Simulation summary

| Crystal | Symmetry | Case | Method | Remark | A_iso(¹¹⁵In) [MHz] | ¹¹⁵In dipolar hyperfine coupling T (A∥ = A_iso + 2T) [MHz] |
|---|---|---|---|---|---|---|
| bixbyite In2O3 | Ia-3 | Ir on In's site, charge +1, spin 1/2, on the In site with 6 O at a mean 2.18 Å, about Ci symmetry, nucleus: In with 6 O at 2.13 to 2.26 Å, 3.35 Å from the atom with the most spin, mean of 2 alike | r2SCAN on HSE06 geometries | the isotropic part lacks core polarization | -27.1 | 0.35 |